Simulation summary

trigonal Bi<sub>7</sub>Te<sub>5</sub> [P-3m1, trigonal]; r2SCAN+D4, with faces that a learned potential relaxed and DFT didn't; E<sub>f</sub> (5 nm NP, from slabs relaxed by MLIP, not DFT) -0.059 eV/atom
tetragonal TiSn<sub>2</sub>O<sub>4</sub> [P4<sub>2</sub>/mbc, tetragonal]; PBEsol, with faces that a learned potential relaxed and DFT didn't; E<sub>f</sub> (5 nm NP, from slabs relaxed by MLIP, not DFT) -2.021 eV/atom
rhombohedral RbCu<sub>9</sub>Sn<sub>4</sub> [R-3m, rhombohedral]; r2SCAN+rVV10, with faces that a learned potential relaxed and DFT didn't; E<sub>f</sub> (5 nm NP, from slabs relaxed by MLIP, not DFT) 0.125 eV/atom
trigonal CsPt<sub>3</sub>IrTe<sub>2</sub>S<sub>6</sub> [P-3m1, trigonal]; r2SCAN+rVV10, with faces that a learned potential relaxed and DFT didn't; E<sub>f</sub> (5 nm NP, from slabs relaxed by MLIP, not DFT) -0.457 eV/atom